DFT results

Calculations on a surface Cl atom (bonded to Cl and Ti; 0.2 Å above the adsorbate-free surface's top heavy atom) beside reacted F2 (split into 2 × F (on Ti)) on chlorinated rutile TiO2(110), with 2.6 terminal Cl and 2.6 bridging Cl per nm² (coverage 0.87 per nm²) with r2SCAN ΔSCF on r2SCAN+rVV10 geometries (remark: its lab check passed, but had no case like this; other products may be lower; less sure, as electrons probably drifted into a level that the hole pulls down) yield a Cl 2p3/2 core-level binding energy (CLBE, from the surface's pre-adsorption vacuum level, aligned to one measured peak) of 205.61 eV.